According to r²SCAN+rVV10, the (110) surface of Ta2Mo (I4/mmm) has a surface energy of 3.04 J/m².
At the r²SCAN+rVV10 level, the (001) surface of HgCdS2 (P-4m2) shows a surface energy of 0.32 J/m².
At the r²SCAN+rVV10 level, the (10-1) surface of Bi4Sb3S (Pm) shows a surface energy of 0.36 J/m².
At the DFT-r2SCAN level, the (041) surface of MoCr2C (Cmcm, #63) (treated as non-magnetic) shows a surface energy of 3.14 J/m².